First-principles data

At the HSE06 + transition-state theory with r²SCAN prefactors level, vacant O site in amorphous InGaZnO4 (270 K/ps quench) (168-atom sample no. 4) (remark: a learned potential made the glass; not checked against measurements; corrected for the glass's own relaxation) shows a log10 of the defect's diffusivity in cm²/s (charge +2, at 100 °C) of -25.8, a log10 of the defect's diffusivity in cm²/s (charge +2, at 200 °C) of -20.7, a log10 of the defect's diffusivity in cm²/s (charge +2, at 300 °C) of -17.3 and a log10 of the defect's diffusivity in cm²/s (charge +2, at 400 °C) of -15.0.